{"compound": "intermetallic Zr5Co4", "space_group": "I-43m", "method": "r2SCAN meta-GGA", "density [g/cm³]": 7.41, "energy above competing phases [meV/atom]": 62, "cohesive energy [eV/atom]": 5.48, "states at Fermi level [per eV per atom]": 0.59}
{"compound": "intermetallic HoNi6Pt24Pb", "space_group": "P4/mmm", "method": "r2SCAN meta-GGA", "volume [Å³ per atom]": 15.1}
{"compound": "calcium magnesium tin nitride (CaMgSn2N4)", "space_group": "R-3m", "system": "Al incorporated on the Sn sublattice (Al_Sn)", "method": "the study of a defect (r²SCAN+rVV10, against HSE06's band edges, with one trapped carrier's self-interaction removed)", "defect's formation energy in mid-gap, under the growth that favours it [eV]": 1.14}
{"compound": "HgBe4Te5", "space_group": "I-4", "system": "interstitial H", "method": "the study of a defect in DD-RSH-CAM (with r²SCAN's lattice and size correction)", "defect's donor level by DD-RSH-CAM, below the conduction-band bottom [eV]": 1.75, "defect's acceptor level by DD-RSH-CAM, above the valence-band top [eV]": 1.01, "defect's deepest level by DD-RSH-CAM, from the nearer band edge [eV]": 1.01, "formation energy of interstitial H⁺ at the valence-band top, from H2 gas, by DD-RSH-CAM [eV]": 1.12}
{"compound": "MgV2O3", "space_group": "Immm", "method": "HSE06 hybrid DFT", "calculated least direct gap [eV]": 3.65, "density [g/cm³]": 4.96, "energy above competing phases [meV/atom]": 1}
{"compound": "InSb2Se3S3", "space_group": "P-31m", "system": "(0001) surface", "method": "r²SCAN+rVV10", "work function [eV]": 5.73}
{"compound": "RhSb", "space_group": "Pnma", "system": "(011) surface, sites: 1", "method": "RPA, on RPBE's structures", "adsorption energy of O in the RPA [eV]": 1.54, "adsorption energy of OH in the RPA [eV]": 0.46, "adsorption energy of O less that of OH in the RPA [eV]": 1.07}
{"compound": "thallium tantalum selenide (Tl3TaSe4)", "space_group": "I-43m", "method": "r2SCAN meta-GGA", "volume [Å³ per atom]": 31.7}
{"compound": "Pt3In3Sn4", "space_group": "Im-3m", "system": "(111) surface", "method": "r2SCAN meta-GGA", "work function [eV]": 4.21}
{"compound": "Yb4Mg2Sb2S3", "space_group": "P-3m1", "method": "r²SCAN+rVV10", "density [g/cm³]": 6.80, "energy above competing phases [meV/atom]": 131, "cohesive energy [eV/atom]": 4.11}
{"compound": "yttrium thorium carbide (YTh3C4)", "space_group": "R-3m", "system": "(01-18) slab", "method": "r2SCAN meta-GGA", "surface energy [J/m²]": 0.92}
{"compound": "barium neodymium iron oxide (Ba2NdFe3O9)", "space_group": "P-3c1", "method": "r²SCAN+U", "energy above competing phases [meV/atom]": 35}
{"compound": "Ti2GeSi3", "space_group": "Amm2", "system": "(001) surface", "method": "r2SCAN meta-GGA", "adsorption energy of whole H2O in r2SCAN [eV]": -0.37}
{"compound": "Mg19TiO20", "space_group": "Cmmm", "method": "r2SCAN meta-GGA", "magnetic moment [μB per atom]": 0.00}
{"compound": "intermetallic YSc2Rh", "space_group": "Pnma", "method": "r2SCAN meta-GGA", "bulk modulus [GPa]": 70}
{"compound": "Zn6SbBrO12", "space_group": "R-3", "method": "r²SCAN+rVV10", "volume [Å³ per atom]": 11.0}
{"compound": "Zn12InHfTi4O7N11", "space_group": "Pc", "method": "r2SCAN meta-GGA", "volume [Å³ per atom]": 12.3}
{"compound": "actinium nickel arsenide (AcNi2As2)", "space_group": "I4/mmm", "system": "(103) slab, non-spin-polarized", "method": "r2SCAN meta-GGA", "surface energy [J/m²]": 0.68}
{"compound": "intermetallic Cs3Pt4Sn2", "space_group": "Fmm2", "method": "r²SCAN+rVV10", "density [g/cm³]": 6.76, "energy above competing phases [meV/atom]": 89, "cohesive energy [eV/atom]": 4.06, "states at Fermi level [per eV per atom]": 0.49}
{"compound": "intermetallic ScWMo2", "space_group": "Fm-3m", "method": "r2SCAN meta-GGA", "formation energy [eV per atom]": 0.14}
{"compound": "zinc titanium nitride (Zn8Ti12N9)", "space_group": "P-3", "system": "(0001) slab", "method": "r2SCAN meta-GGA", "surface energy [J/m²]": 0.67}
{"compound": "Y9C3O2NF6", "space_group": "P1", "system": "(001) surface", "method": "r2SCAN meta-GGA", "surface energy [J/m²]": 0.26}
{"compound": "intermetallic Y3Ru2In (001) surface", "space_group": "Cmcm", "method": "r²SCAN+rVV10", "surface energy [J/m²]": 1.51}
{"compound": "Pd6Ge2Te", "space_group": "P-62m", "method": "r²SCAN+rVV10", "bulk modulus [GPa]": 150}